Simulation summary

Calculations on HfIn2N2 in Pm with rVV10 yield an average distance from In to its 3 nearest neighbors of 2.589 angstrom and an average distance from Hf to its 3 nearest neighbors of 2.127 angstrom.